Computed values

According to DFT-PBEsol, Sr₂CuSO₆ (I4/m) has a cell volume per atom of 11.0 Å^3/atom.
According to PET-MAD-S 1.6 (machine-learned potential), MgGe₂ (I4/mmm) has a cell volume per atom of 19.1 Å^3/atom.